Simulation summary

According to DFT (r2SCAN), LiAg3TiSe2S2 (space group Cmm2) has an orientationally averaged electronic relative permittivity ε$_{r}$,∞ of 5.669 and a polarization-averaged long-wavelength refractive index of 2.381.
According to DFT (r2SCAN), the copper niobium oxide CuNbO$_{3}$ (space group C2/m) (+2.4% biaxial strain in the (001) plane, other dimensions held) (remark: doubtful) has an orientationally averaged electronic relative permittivity ε$_{r}$,∞ of 5.702 and a polarization-averaged long-wavelength refractive index of 2.388.
At the DFT (PBEsol) level, Pb$_{3}$Mg$_{3}$Se$_{5}$Te (space group P3m1) shows an orientationally averaged electronic relative permittivity ε$_{r}$,∞ of 7.059 and a polarization-averaged long-wavelength refractive index of 2.657.
At the AK13 level, the Ti-Ir-Zn-Al compound TiIrZnAl (space group F$\bar{4}$3m) (remark: doubtful) shows an orientationally averaged electronic relative permittivity ε$_{r}$,∞ of 26.07 and a polarization-averaged long-wavelength refractive index of 5.106.
According to DFT-LDA, the scandium lutetium oxide ScLuO$_{3}$ (space group P$\bar{6}$m2) has an orientationally averaged electronic relative permittivity ε$_{r}$,∞ of 3.943, a polarization-averaged long-wavelength refractive index of 1.986 and a birefringence (n$_{e}$ − n$_{o}$) of 0.341.
According to r2SCAN+D3(BJ)-ATM, ZrS2 (space group Pbca) has an orientationally averaged electronic relative permittivity ε$_{r}$,∞ of 10.79 and a polarization-averaged long-wavelength refractive index of 3.285. Experiment gives ZrS2 (P-3m1) an electronic permittivity of 9.23 (in the basal plane, infrared reflectivity) and a refractive index of 1.74 (at 589 nm, least principal value).
At the DFT (PBEsol) level, the Cs-K-Be-Bi compound Cs$_{2}$K$_{2}$BeBi$_{2}$ (space group R3m) (remark: doubtful) shows an orientationally averaged electronic relative permittivity ε$_{r}$,∞ of 5.614 and a polarization-averaged long-wavelength refractive index of 2.369.
According to DFT (PBEsol), Lu$_{4}$N$_{2}$S$_{2}$Se (space group C2/m) has an orientationally averaged electronic relative permittivity ε$_{r}$,∞ of 7.264 and a polarization-averaged long-wavelength refractive index of 2.695.
According to DFT (r2SCAN), the Ba-Tl-In-Bi compound Ba$_{4}$Tl$_{3}$InBi$_{4}$ (space group Cm) (on the lattice of Ba4Tl3InSb4) (remark: doubtful) has an orientationally averaged electronic relative permittivity ε$_{r}$,∞ of 14.36 and a polarization-averaged long-wavelength refractive index of 3.789.
According to DFT (r2SCAN), the sodium aluminum bismuth oxide NaAl$_{2}$BiO$_{6}$ (space group R3) (remark: doubtful) has an orientationally averaged electronic relative permittivity ε$_{r}$,∞ of 4.462 and a polarization-averaged long-wavelength refractive index of 2.112.
According to r2SCAN+D3(BJ)-ATM, CaS3 (space group Aea2) (-2.25% biaxial strain in the (001) plane) (remark: doubtful) has an orientationally averaged electronic relative permittivity ε$_{r}$,∞ of 5.753 and a polarization-averaged long-wavelength refractive index of 2.398.
At the DFT (PBEsol) level, the lithium gallium selenide LiGaSe$_{2}$ (space group P$\bar{4}$m2) (remark: doubtful) shows an orientationally averaged electronic relative permittivity ε$_{r}$,∞ of 6.165 and a polarization-averaged long-wavelength refractive index of 2.483.
According to r2SCAN+D3(BJ)-ATM, monoclinic AlNbO$_{4}$ (+2% biaxial strain in the (001) plane) has an orientationally averaged electronic relative permittivity ε$_{r}$,∞ of 3.920 and a polarization-averaged long-wavelength refractive index of 1.980.
According to DFT (r2SCAN), the lutetium tungsten oxide Lu$_{6}$WO$_{12}$ (space group R$\bar{3}$) has an orientationally averaged electronic relative permittivity ε$_{r}$,∞ of 4.388, a polarization-averaged long-wavelength refractive index of 2.095 and a birefringence (n$_{e}$ − n$_{o}$) of -0.045.
According to r2SCAN+D3(BJ)-ATM, the silver lithium zirconium oxide Ag$_{2}$Li$_{2}$ZrO$_{4}$ (space group C2/m) has an orientationally averaged electronic relative permittivity ε$_{r}$,∞ of 4.625 and a polarization-averaged long-wavelength refractive index of 2.151.
According to DFT (PBEsol), KTlCu4Nb2S8 (space group Pm) (+1% biaxial strain in the (100) plane) has an orientationally averaged electronic relative permittivity ε$_{r}$,∞ of 6.347 and a polarization-averaged long-wavelength refractive index of 2.519.